{"formula": "triclinic VRu2Ir", "sg": "P1", "xc": "r²SCAN", "interband ε2 (3 eV)": 34, "interband ε2 (5 eV)": 9.9}
{"formula": "rhombohedral Sb3AsTe3", "sg": "R-3m", "xc": "r2SCAN+rVV10", "interband ε2 (0.5 eV)": 30, "interband ε2 (0.75 eV)": 33, "interband ε2 (1 eV)": 43, "interband ε2 (1.25 eV)": 52, "interband ε2 (1.5 eV)": 59, "interband ε2 (2 eV)": 57}
{"formula": "orthorhombic Ni4GaSi", "sg": "Pmc2_1", "xc": "r²SCAN", "interband ε2 (0.5 eV)": 61, "interband ε2 (0.75 eV)": 79, "interband ε2 (1 eV)": 55, "interband ε2 (1.25 eV)": 33, "interband ε2 (1.5 eV)": 25, "interband ε2 (2 eV)": 16}
{"formula": "tetragonal Ir4Zn", "sg": "I4/m", "xc": "r²SCAN", "interband ε2 (0.5 eV)": 83, "interband ε2 (0.75 eV)": 90, "interband ε2 (1 eV)": 73, "interband ε2 (1.25 eV)": 68, "interband ε2 (1.5 eV)": 69, "interband ε2 (2 eV)": 51}
{"formula": "tetragonal SrLaTi2O6", "sg": "I-42m", "xc": "r2SCAN+U", "interband ε2 (3 eV)": 0.14, "interband ε2 (5 eV)": 4.9}
{"formula": "tetragonal CrZn2Al", "sg": "P4/mmm", "xc": "r²SCAN", "interband ε2 (3 eV)": 16, "interband ε2 (5 eV)": 13}
{"formula": "orthorhombic YAsSe", "sg": "Pnma", "xc": "r²SCAN", "interband ε2 (0.5 eV)": 16, "interband ε2 (0.75 eV)": 20, "interband ε2 (1 eV)": 14, "interband ε2 (1.25 eV)": 16, "interband ε2 (1.5 eV)": 16, "interband ε2 (2 eV)": 17}
{"formula": "MgZrZnIn", "sg": "Pmmm", "xc": "r²SCAN", "interband ε2 (0.5 eV)": 27, "interband ε2 (0.75 eV)": 25, "interband ε2 (1 eV)": 20, "interband ε2 (1.25 eV)": 18, "interband ε2 (1.5 eV)": 17, "interband ε2 (2 eV)": 17}
{"formula": "orthorhombic Ru3IrO8", "sg": "Immm", "xc": "r²SCAN", "interband ε2 (3 eV)": 5.1, "interband ε2 (5 eV)": 5.3}
{"formula": "tetragonal Fe3CoAl4", "sg": "P4/mmm", "xc": "r²SCAN", "interband ε2 (0.5 eV)": 12, "interband ε2 (0.75 eV)": 14, "interband ε2 (1 eV)": 19, "interband ε2 (1.25 eV)": 25, "interband ε2 (1.5 eV)": 28, "interband ε2 (2 eV)": 23}
{"formula": "orthorhombic ScPd8Al2", "sg": "Immm", "xc": "r²SCAN", "interband ε2 (3 eV)": 14, "interband ε2 (5 eV)": 5.8}
{"formula": "orthorhombic Sr3Rh3Zn", "sg": "Cmcm", "xc": "r²SCAN", "interband ε2 (3 eV)": 10, "interband ε2 (5 eV)": 3.9}
{"formula": "tetragonal CaMg2Ga", "sg": "P4/nmm", "xc": "r²SCAN", "interband ε2 (3 eV)": 4.7, "interband ε2 (5 eV)": 3.2}
{"formula": "LuNiAl4", "sg": "Cmcm", "xc": "r²SCAN", "interband ε2 (3 eV)": 19, "interband ε2 (5 eV)": 7.7}
{"formula": "orthorhombic YbNiSn", "sg": "Pnma", "xc": "r²SCAN", "interband ε2 (3 eV)": 9.0, "interband ε2 (5 eV)": 6.5}
{"formula": "YZr2Ni", "sg": "P4mm", "xc": "r²SCAN", "interband ε2 (0.5 eV)": 57, "interband ε2 (0.75 eV)": 47, "interband ε2 (1 eV)": 50, "interband ε2 (1.25 eV)": 46, "interband ε2 (1.5 eV)": 33, "interband ε2 (2 eV)": 20}
{"formula": "NbRu2Au", "sg": "P4/mmm", "xc": "r²SCAN", "interband ε2 (3 eV)": 32, "interband ε2 (5 eV)": 7.8}
{"formula": "tetragonal Ti2NbAlC", "sg": "P4/mmm", "xc": "r²SCAN", "interband ε2 (3 eV)": 21, "interband ε2 (5 eV)": 7.4}
{"formula": "MgIn2", "sg": "C2/m", "xc": "r²SCAN", "interband ε2 (3 eV)": 3.9, "interband ε2 (5 eV)": 0.88}
{"formula": "tetragonal La2Rh2Cd", "sg": "P4/mbm", "xc": "r²SCAN", "interband ε2 (3 eV)": 12, "interband ε2 (5 eV)": 7.7}
{"formula": "hexagonal NiPdSi", "sg": "P-62m", "xc": "r²SCAN", "interband ε2 (3 eV)": 14, "interband ε2 (5 eV)": 7.4}
{"formula": "rhombohedral SrAu2Zn", "sg": "R-3m", "xc": "r²SCAN", "interband ε2 (3 eV)": 4.0, "interband ε2 (5 eV)": 4.6}
{"formula": "hexagonal CsTi3Bi5", "sg": "P6/mmm", "xc": "r2SCAN+rVV10", "interband ε2 (0.5 eV)": 29, "interband ε2 (0.75 eV)": 9.4, "interband ε2 (1 eV)": 8.4, "interband ε2 (1.25 eV)": 17, "interband ε2 (1.5 eV)": 10, "interband ε2 (2 eV)": 8.7}
{"formula": "hexagonal BaNbS3", "sg": "P6_3/mmc", "xc": "r²SCAN", "interband ε2 (0.5 eV)": 15, "interband ε2 (0.75 eV)": 5.2, "interband ε2 (1 eV)": 2.5, "interband ε2 (1.25 eV)": 1.9, "interband ε2 (1.5 eV)": 1.4, "interband ε2 (2 eV)": 6.3}
{"formula": "Au2ZnGa", "sg": "C2/c", "xc": "r²SCAN", "interband ε2 (3 eV)": 8.3, "interband ε2 (5 eV)": 4.1}
{"formula": "orthorhombic Zr3PdPt2In2Al", "sg": "Amm2", "xc": "r²SCAN", "interband ε2 (3 eV)": 14, "interband ε2 (5 eV)": 11}
{"formula": "Cu6GeSi", "sg": "P4/mmm", "xc": "r²SCAN", "interband ε2 (3 eV)": 7.7, "interband ε2 (5 eV)": 7.7}
{"formula": "orthorhombic Ba4Au3Sn", "sg": "Pmm2", "xc": "r²SCAN", "interband ε2 (0.5 eV)": 40, "interband ε2 (0.75 eV)": 29, "interband ε2 (1 eV)": 22, "interband ε2 (1.25 eV)": 17, "interband ε2 (1.5 eV)": 15, "interband ε2 (2 eV)": 9.0}
{"formula": "tetragonal Ca4Sb2N", "sg": "I4/mmm", "xc": "r2SCAN+rVV10", "interband ε2 (3 eV)": 2.7, "interband ε2 (5 eV)": 8.3}
{"formula": "orthorhombic La2YTe4", "sg": "Imma", "xc": "r2SCAN+rVV10", "interband ε2 (0.5 eV)": 0.72, "interband ε2 (0.75 eV)": 0.33, "interband ε2 (1 eV)": 0.37, "interband ε2 (1.25 eV)": 0.81, "interband ε2 (1.5 eV)": 1.1, "interband ε2 (2 eV)": 2.5}
{"formula": "monoclinic Ba2Ir2Ga2B", "sg": "C2/m", "xc": "r²SCAN", "interband ε2 (0.5 eV)": 24, "interband ε2 (0.75 eV)": 18, "interband ε2 (1 eV)": 17, "interband ε2 (1.25 eV)": 14, "interband ε2 (1.5 eV)": 11, "interband ε2 (2 eV)": 13}
{"formula": "tetragonal Nb5Ga2Ge", "sg": "I4/mcm", "xc": "r²SCAN", "interband ε2 (3 eV)": 18, "interband ε2 (5 eV)": 10}